When Mg2 O3 V1 (space group P-3m1) is calculated with r2SCAN+U, the energy gain ΔE of the spin-spiral (SS) state vs. the lowest collinear state is 9.7 meV per magnetic atom, the pitch length of the magnetic spiral is 4 Å, the angle away from parallel or antiparallel alignment for the spiral's nearest rotating spins is 60 ° and the turn angle per unit length of the magnetic spiral is 805 ° per nm.